Calculated properties

At the r2SCAN+SOC level, the neutral point defect Va_{Sn} (site 2 of 2) in trigonal ordered Sn₀.₂₅Si₀.₇₅ (P3m1) (supercell of 32 atoms) (remark: doubtful: a label or description may not fit the structure that was computed) shows a density of states within about 0.4 eV of the Fermi level of 0.123 states/eV per atom.
According to AM05, the point defect Ni_{Rh} in tetragonal Rh₂Pd (I4/mmm) (1 out of 18) has a density of states within about 0.4 eV of the Fermi level of 1.658 states/eV per atom, a spin polarisation near the Fermi level of -0.15 %, a net spin moment of the cell of 3.47 μB and a largest spin moment on one atom of 0.681 μB.
According to BEEF-vdW, trigonal TaMoS₃Se (P3̄m1) has a density of states within about 0.4 eV of the Fermi level of 0.331 states/eV per atom.
According to HSE12, trigonal ordered PtSe₁.₈Te₀.₂ (P3m1) has a density of states within about 0.4 eV of the Fermi level of 0.153 states/eV per atom.
According to EV93, the point defect Sb_{As} in cubic Cu₃AsSe₄ (P4̄3m) (1 out of 8) has a density of states within about 0.4 eV of the Fermi level of 0.431 states/eV per atom.
According to HSE06, the point defect Hf_{Pt} (next to 12 Pt) in cubic Pt₇Cu (Fm3̄m) (1 out of 28) has a density of states within about 0.4 eV of the Fermi level of 0.671 states/eV per atom.
According to PBEsol, monoclinic CaNi₄Ga₈ (C2/m) has a density of states within about 0.4 eV of the Fermi level of 0.367 states/eV per atom.
At the r2SCAN+D3(BJ)+SOC level, hexagonal TiPo (P6₃/mmc) shows a density of states within about 0.4 eV of the Fermi level of 0.953 states/eV per atom.
According to r2SCAN, a neutral Pd-on-Hf antisite in Hf3PdNiAuAl3 (P3) (27-atom cell) has a density of states within about 0.4 eV of the Fermi level of 0.527 states/eV per atom.
According to PBEsol, tetragonal WPd₃Cu₂ (P4/mmm) has a density of states within about 0.4 eV of the Fermi level of 0.657 states/eV per atom.
At the PBEsol level, YbRh2Si2 (I4/mmm) shows a density of states within about 0.4 eV of the Fermi level of 2.375 states/eV per atom.
At the PBEsol level, CaLaAuZn (F-43m) shows a density of states within about 0.4 eV of the Fermi level of 0.672 states/eV per atom.
According to BEEF-vdW, tetragonal SrAu₂Zn₂ (I4/mmm) has a density of states within about 0.4 eV of the Fermi level of 0.416 states/eV per atom.
At the rMS-RPBEl level, the neutral point defect Va_{Se} (site 3 of 3) in triclinic WSe₆ICl₆ (P1̄) (supercell of 28 atoms) shows a density of states within about 0.4 eV of the Fermi level of 0.589 states/eV per atom.
According to r2SCAN+SOC, the point defect Ru_{Ir} in orthorhombic CaIrPtSi₂ (Cmme) (1 out of 6) has a density of states within about 0.4 eV of the Fermi level of 0.361 states/eV per atom.
At the PBEsol level, Ag5Cu2 (C2/m) shows a density of states within about 0.4 eV of the Fermi level of 0.286 states/eV per atom.